| formula | case | theory | remark | activation energy for 3D migration [eV] |
|---|---|---|---|---|
| AlN | migration of the C interstitial, 2- charge state | RPA+ on HSE06's orbitals | In r2SCAN a form with the displaced host atom further from the guest, or the host further rearranged, lies up to 0.1 eV below the lowest compact form; this method missed its lab check | 1.71 |
| Ge | migration of the Ni interstitial, neutral charge state | HSE06 | - | 0.31 |